crystal, symmetry, system, method, remark, surface energy γ [J m⁻²]
monoclinic W24N47Cl(100) slab, C2, -, r²SCAN, -, 1.64
TiTa4N3, R-3m, (01-18) surface, r²SCAN, -, 1.89
CdZnTe2, Pna21, (110) surface, r²SCAN+rVV10, -, 0.37
cubic Zr3Al(210) slab, Pm-3n, -, r²SCAN, -, 1.75
orthorhombic AgB3O5(210) slab, Pna21, -, r²SCAN, -, 0.67
cubic Sc4Cu3Ag(100) slab, Im-3m, -, r²SCAN, -, 1.61
monoclinic BaIrAs2(10-2) slab, P21/m, -, r²SCAN, -, 0.60
Sr3Zn2Sc2As2O5, I4/mmm, (105) surface, r²SCAN, may be polar, 0.99